With r2SCAN, we obtain for Ca₂La₄In₂SO (#139) (remark: doubtful: the cell and its end members may not have kept one structure) an excess enthalpy over a mechanical mixture of P4/mmm CaLa₂InO and P4/mmm CaLa₂InS of -4.523 meV/atom.